Within HSE06 on r2SCAN geometries, an In atom (bonded to 5 O; 3.63 Å from the defect) at an O vacancy holding one H (charge -1; as H on metal; the missing O was bonded to 3 In and 1 Ga; nearest metals In at 1.6 Å, In at 1.7 Å, In at 2.5 Å, In at 3.3 Å and In at 3.4 Å) in amorphous InGaZnO_x (In/Ga/Zn molar ratio 4/1/1) (remark: such values missed their lab check, which had only other elements; a learned potential made the glass; it may ionize in a larger cell; metals trap two of the electrons, and in HSE06 such forms are almost never as stable as charge +1) is found to have a QCC C_Q for In-115 of -191 MHz.
a Si dangling bond (backed by three Si) with added OH near the interface of Al2O3 on Si(001) (depth 0.9 Å in the Si, upper (001) face against Al₂O₃, interface 1) was studied in DFT-HSE06 (remark: one site in one model; the site was built around H, so may be tight; a lower structure may be missing; the passivant also bonds to other atoms; not checked against measurements), where its passivation reaction energy (negative if exothermic) exchanging atoms with O2 molecules and H2 molecules (Fermi level at mid-gap of Si) equals -4.13 eV and its reaction energy ΔE of defect + H₂O → passivated defect + 1/2 H₂ (Fermi level at Si midgap, negative when exothermic) equals -1.51 eV.
Within RPBE//rev-vdW-DF2, *Al(N(CH₃)₂)2 + *CuCl → *Al(N(CH₃)₂)2Cl + *Cu over θ-CuAl₂(001) (Al-terminated) (remark: this method puts whole depositions too far uphill; the surface itself rearranges) is found to have a ΔEr (each adsorbed species calculated separately) of -0.25 eV.
A random distribution of Ni on the Si sublattice of NiSi₂ (nickel disilicide) (Fm3̄m, No. 225) (4% of Si sites, equivalent to 2.9 per 100 total lattice sites) was studied in DFT-PBEsol, where its typical nearest-neighbor distance d(Ni–Ni) equals 3.67 Å, its typical interatomic distance from nickel to the closest silicon atom equals 2.30 Å and its typical nearest-neighbor distance d(Si–Si) equals 2.65 Å.
Within r2SCAN + SOC + Boltzmann transport with a constant relaxation time, BaRh₃Pb₆ (Cmcm, No. 63) (r²SCAN geometry, c < a < b setting) (remark: the same calculation in r2SCAN missed its lab check on Hall coefficients for a constant mean free path; the mean Hall coefficient's sign depends on the scattering that is assumed; so anisotropic that a polycrystal's value can lie far from the mean) is found to have an initial slope dρ_H/dB of the ordinary Hall resistivity for B ∥ a at 295 K (negative if electron-like) of 4.33 ×10⁻¹⁰ m³/C, a low-field Hall coefficient R0 for H ∥ b at T = 295 K of 3.00 ×10⁻¹⁰ m³/C, a low-field ordinary Hall coefficient RH at 295 K for B ∥ c of 4.15 ×10⁻¹⁰ m³/C and an ordinary Hall coefficient R0 in the weak-field limit at 295 K, averaged over directions (negative for electron-like carriers) of 3.83 ×10⁻¹⁰ m³/C.
Within optB88-vdW//rev-vdW-DF2, cyclo[C(CCH₃)CHCHCHCH]* ⟶ cyclo[C(CCH₃)CCHCHCH]* + H* on CoSi₂(111) with Si termination (remark: not checked against measurements) is found to have a ΔEr (each adsorbed species calculated separately) of -0.07 eV.
Within DD-r2SCAN, the Zn_Si defect in α-quartz silica (μ_tot(q = +2) = 2 μB, μ_tot(q = +1) = 1 μB) (remark: it has rearranged away from the named sites; the same atoms are lower as another defect; the spin is unsure) is found to have a configuration-coordinate difference ΔQ between the q = +2 and q = +1 equilibrium geometries of 4.89 amu^½ Å and a ΔR_max between charge states +2 and +1 of 0.43 Å.
Within RPBE, D019 Al3Y (P63/mmc) (remark: not checked against measurements) is found to have a total Fermi surface area, summed over both spins of 16.9 Å⁻², a mean Fermi velocity vF of 6.63 ×10⁵ m/s and a density of states at the Fermi level of 0.350 states/(eV atom).
Within rev-vdW-DF2, the reaction C2H4* → 2 CH2* on Mo(321) (remark: this method missed its lab check) is found to have an activation energy from the adsorbed reactant of 0.85 eV and an ETS − E(gas-phase reactant) of -0.97 eV.
Within RPBE, a Si3≡C• dangling bond near the SiO₂/4H-SiC polar-face interfaces, model 4 (0.8 Å into the 4H-SiC from interface 2, the C face, (000-1), of 4H-SiC against SiO2, total charge 0, reaction: C• + H2 → C-H + H) (remark: one path at one site in one model; the products have a lower arrangement; the same calculation in HSE06 missed its lab check) is found to have an energy of the final state with respect to the neutral dangling bond plus free H₂ of 0.92 eV.
gaseous Ga(SiH3) (name: (silyl)gallium) was studied in ωB97M-V//ωB97X-D3(BJ) (remark: not checked against measurements), where its vertical ionisation energy (VIE) equals 7.70 eV, its first adiabatic ionization energy equals 7.39 eV, its VEA equals 0.49 eV, its AEA equals 0.58 eV and its anion vertical electron detachment energy (VEDE) equals 0.62 eV.
the gas-phase dissociative ionization e⁻ + CuClBr → CuBr + Cl⁺ + 2 e⁻ was studied in ωB97M-V//ωB97X-D3(BJ) (remark: not checked against measurements; the double hybrid and the other functionals disagree), where its thermochemical threshold at 0 K equals 15.51 eV.
Within rev-vdW-DF2 on r2SCAN+rVV10 geometries, one HF molecule in hybrid organosilica glass (SiCOH) with CH₂ substituted for one in four bridging oxygens (simulation cell Si₃₂C₁₆O₄₈H₃₂) (closest guest–host pair H···O at 1.59 Å, in one cell's bottleneck, bounded by a ring of 7 Si plus 7 O and centred 2.42 Å from the nearest atom of the glass without the guest) (remark: not checked against measurements; the glass is a bond-switching model) is found to have an energy barrier for permeation from the gas phase to the highest saddle point on the most favourable path through the glass of -0.10 eV and a migration barrier from the lowest-energy site to the highest saddle point on the most favorable path through the glass of 0.47 eV.
Within ωB97M-V/C-PCM//B3LYP-D4 with no outer waters, the reaction of aqueous SiF₂(OH)₂ with HF to form SiF₃(OH)(H₂O) (remark: not checked against measurements, and ωB97M-V/SMD's mean absolute error on binding constants is 8.1 log units) is found to have a log_10 K (25 °C) of 0.3.
the gas-phase ligand exchange Pt(acac)2 + Si2H6 → PtH(acac) + CH3C(O)CHC(CH3)OSiH2SiH3 (acac: acetylacetonate) was studied in transition-state theory with Eckart tunneling on ωB97M-V//ωB97X-D3(BJ) (remark: not checked against measurements), where its log10 of the fraction of collisions leading to reaction at 100 °C (high-pressure limit) equals -17.8, its log10 of the fraction of collisions leading to reaction at 200 °C (high-pressure limit) equals -15.0, its log10 of the fraction of collisions leading to reaction at 300 °C (high-pressure limit) equals -13.2 and its log10 of the fraction of collisions leading to reaction at 400 °C (high-pressure limit) equals -11.9.
Within RPBE on rescaled rev-vdW-DF2 geometries, O in place of one Si atom in the top plane of the Ru/Si-terminated CsCl-type RuSi(110) surface (oxygen relaxes away from the ideal site) (remark: the same calculation in rev-vdW-DF2 missed its lab check on pure metals; metastable, as the impurity lies lower away from the site) is found to have a formation energy of substitutional O on the Si site relative to H₂O(g) − H₂(g) and Si(s) of 2.27 eV and an energy of segregation from the corresponding site 4.2 Å deep to this site (negative if favorable) of -1.58 eV.